[r²SCAN+U+rVV10] orthorhombic Cu₂In₂O₅(110) slab in #33: E_surf = 1.42 J/m2
[r²SCAN] MgZn3Te4 in P-43m, (100) surface: E_surf = 0.40 J/m2
[r²SCAN+rVV10] Na2LuBiTe4 in Imma, (112) surface: E_surf = 0.54 J/m2
[r²SCAN+rVV10] cubic Zn₁₅GeTe₁₆(211) slab in #217 (remark: may be polar): E_surf = 0.52 J/m2
[r²SCAN+rVV10] Li5Ag3Sn4O12 in C2/m, (001) surface (remark: may be polar): E_surf = 2.09 J/m2
[r²SCAN] tetragonal Zn₄SnP₂S₃(118) slab in #119: E_surf = 0.71 J/m2
[r²SCAN+rVV10] orthorhombic CsGdZnSe₃(130) slab in #63: E_surf = 0.42 J/m2
[r²SCAN] orthorhombic Zr₄BN₂(130) slab in #63: E_surf = 1.89 J/m2